DFT results

Task: estimate the r²SCAN result for Sr₂CuSi₂O₇ in P4̄2₁m.
Answer: largest atomic moment 0.69 μB, magnetisation 0.00 T and lead of parallel spins over the best other order -4 meV per magnetic atom

Task: estimate the r²SCAN result for PuCuAl in P6̄2m.
Answer: largest atomic moment 4.93 μB, magnetisation 0.00 T, size of the spin polarisation at Fermi level 0.00 % and lead of parallel spins over the best other order -27 meV per magnetic atom